First-principles data

compound  space group  system  functional  remark  result
α-cristobalite SiO2(101) with 4.9 single silanols per nm²  -  N atom (in C10H24N3W; bonded to 2 C and W) of the adsorbed product of the step O-H* + W(NtBu)2(NMe2)2 → O-W(NtBu)2(NMe2)* + HNMe2, coverage 0.61 per nm²  r2SCAN on r2SCAN+rVV10 geometries  the product may have lower forms  Bader atomic charge q(N) in the electronic ground state -1.24 e; Bader charge on N in the core-hole state, including the charge of the hole -1.17 e; extra electrons in the adsorbate's Bader volumes with the core hole relative to the ground state (overestimate of charge transfer) 0.12
clean NiSi(010) surface (indexed in Pnma with b as the shortest axis)  -  N atom (bonded to 2 C and Si, and to Si of the surface) of intact adsorbed SiH2(NMe2)2, coverage 0.89 per nm²  r2SCAN on r2SCAN+rVV10 geometries  the thin slab distorts; the surface is metastable, as it has a lower form  Bader atomic charge q(N) in the electronic ground state -1.61 e; Bader charge on N in the core-hole state, including the charge of the hole -1.40 e; extra electrons in the adsorbate's Bader volumes with the core hole relative to the ground state (overestimate of charge transfer) 0.51
rock-salt magnesium oxide  -  N$_\text{O}$–H$_\text{i}$ complex, charge 0, atom: N with 1 H at 1.01 Å and 6 Mg at 2.10 to 2.21 Å, part of the defect  r²SCAN  -  ground-state q$_{Bader}$(N) -1.87 e
bixbyite indium oxide  Ia-3  N$_\text{i}$, charge +3, atom: N with 2 O at 1.28 Å, part of the defect  r²SCAN  -  ground-state q$_{Bader}$(N) 0.53 e
(0001) face of beta-Si$_3$N$_4$ bearing 6.0 NH$_2$ and 6.0 NH species per square nanometre  -  surface N atom (bonded to 2 H and Si, and to Hf of the adsorbate; 0.1 Å above the adsorbate-free surface's top heavy atom) beside the adsorbed product of the step N-Hf(NH2)(NMe2)2* + NH3 → N-Hf(NH2)2(NMe2)* + HNMe2 (earlier: Hf(NMe2)4 binds at N-H and loses NMe2 as HNMe2, then NH3 replaces the grafted group's NMe2 with NH2, releasing HNMe2), coverage 0.67 per nm²  r2SCAN on r2SCAN+rVV10 geometries  the product may have lower forms  Bader atomic charge q(N) in the electronic ground state -1.61 e; Bader charge on N in the core-hole state, including the charge of the hole -1.43 e
an extra N atom in amorphous MoN  -  in one cell, at the most stable site, with nearby atoms Mo 2.02, Mo 2.04, Mo 2.09, Mo 2.13 Å away  r²SCAN  a learned potential made the glass  QTAIM charge on N -1.25 e; N partial volume (approx.) 2.4 Å³; largest shift in a host atom's position (one molybdenum atom) 0.28 Å
Mo(110), with half a layer of O in threefold hollows (2×1)  -  N atom (in NH2; bonded to 2 H, and to 2 Mo of the surface) of the adsorbed product of the step NH3 → NH2* + H* (NH3 dissociates at a bond to H), coverage 0.89 per nm²  r2SCAN on r2SCAN+rVV10 geometries  the product may have lower forms  Bader atomic charge q(N) in the electronic ground state -1.31 e; Bader charge on N in the core-hole state, including the charge of the hole -1.28 e; extra electrons in the adsorbate's Bader volumes with the core hole relative to the ground state (overestimate of charge transfer) 0.52
bare TiN(100)  -  N atom (in C9H24HfN3; bonded to 2 C and Hf, and to Ti of the surface; one of 2 alike) of the adsorbed product of the step Hf(NEtMe)4 → Hf(NEtMe)3* + NEtMe*, coverage 0.86 per nm²  r2SCAN on r2SCAN+rVV10 geometries  the product may have lower forms  Bader atomic charge q(N) in the electronic ground state -1.31 e; range (max − min) of N 1s shifts over like atoms in the initial-state approximation 0.15 eV
2H-aluminum nitride  -  As$_\text{Al}$, charge +2, atom: N with 1 As at 1.82 Å and 3 Al at 1.97 to 1.99 Å, 1.8 Å from the defect  r²SCAN  -  ground-state q$_{Bader}$(N) -1.97 e; Δq$_{Bader}$(N) relative to the pristine bulk 0.43 e
4H-SiC(0001) surface with one OH bonded to each topmost Si atom  -  N atom (in C5H9N2, which has no bond to the surface; bonded to 3 C; one of 2 alike) of reacted 1,3-dimethylimidazol-2-ylidene (turned into C5H9N2 (with H from the slab, with no bond to the surface)), coverage 1.02 per nm²  r2SCAN on r2SCAN+rVV10 geometries  an idealized termination; other products may be lower; less sure, as electrons probably drifted into a level that the hole pulls down  Bader charge on N in the core-hole state, including the charge of the hole -1.21 e; extra electrons in the adsorbate's Bader volumes with the core hole relative to the ground state (overestimate of charge transfer) 0.12
Ru(0001) with one fcc-bound H atom per top-layer Ru atom  -  N atom (bonded to 3 Ru of the surface) of adsorbed atomic N, coverage 0.99 per nm²  r2SCAN on r2SCAN+rVV10 geometries  at best metastable, as a reacted form is lower; a bond of the surface opens  Bader atomic charge q(N) in the electronic ground state -0.73 e; Bader charge on N in the core-hole state, including the charge of the hole -0.84 e; extra electrons in the adsorbate's Bader volumes with the core hole relative to the ground state (overestimate of charge transfer) 1.11
bare Ir(111) surface  -  N atom (in C6H18N3Si; bonded to 2 C and Si, and to Ir of the surface; one of 2 alike) of reacted SiH(NMe2)3 (split into C6H18N3Si (on Ir) and H (on Ir)), coverage 0.98 per nm²  r2SCAN on r2SCAN+rVV10 geometries  other products may be lower  Bader atomic charge q(N) in the electronic ground state -1.36 e; Bader charge on N in the core-hole state, including the charge of the hole -1.27 e; extra electrons in the adsorbate's Bader volumes with the core hole relative to the ground state (overestimate of charge transfer) 0.70; range (max − min) of N 1s shifts over like atoms in the initial-state approximation 0.05 eV
2H-tungsten diselenide  P6$_3$/mmc  N$_\text{Se}$–P$_\text{Se}$ complex, 2H polytype, at the measured lattice, charge 0, atom: N with 3 W at 1.98 to 2.01 Å, part of the defect  r²SCAN  -  ground-state q$_{Bader}$(N) -1.23 e
wurtzite gallium nitride  -  Zn$_\text{Ga}$–V$_\text{N}$ complex, charge +2, atom: N with 3 Ga at 1.90 to 1.94 Å and 1 Zn at 1.94 Å, 1.9 Å from the defect  r²SCAN  -  ground-state q$_{Bader}$(N) -1.58 e; Δq$_{Bader}$(N) relative to the pristine bulk 0.03 e
germanium-I  -  N$_\text{Ge}$–N$_\text{Ge}$ complex, at the measured lattice, charge 0, atom: N with 3 Ge at 1.94 Å, part of the defect  r²SCAN  -  ground-state q$_{Bader}$(N) -1.38 e
clean (100) surface of silicon with p(2×2) ordering of buckled dimers  -  N atom (bonded to N and C, and to Si of the surface) of intact adsorbed benzotriazole, coverage 0.85 per nm²  r2SCAN on r2SCAN+rVV10 geometries  less sure, as electrons probably drifted into a level that the hole pulls down  Bader charge on N in the core-hole state, including the charge of the hole -1.00 e; extra electrons in the adsorbate's Bader volumes with the core hole relative to the ground state (overestimate of charge transfer) 0.44